compound	case	functional	remark	segregation energy (mid-film reference, negative values favorable) [eV per Gd]
a free-standing (-111) film of 6 cation layers cut from monoclinic (P21/c) ZrO2	with 2 H2O taken up on each face, doped with 2 Gd for Zr and 1 O vacancy per 44 Å² cell, dopants in the outermost cation layer	one-shot HSE06 on r2SCAN+rVV10 orbitals and geometries	the same calculation in r2SCAN+rVV10 missed its lab check	-0.898